DFT results

The band of the bend of SiH bonded to three Si (the lower in wavenumber of 2 such; one mode per cell) at the reacting site after the step Si2H6(g) → SiH3* + SiH3* (at two bonded surface atoms (bare Si and bare Ge)) on otherwise H-covered Si(110) (1.3 nm² cell) was studied in r2SCAN+rVV10 (remark: not checked against measurements; the product may have lower forms), where its infrared intensity per cell for polarization perpendicular to the surface equals 0.7 km/mol.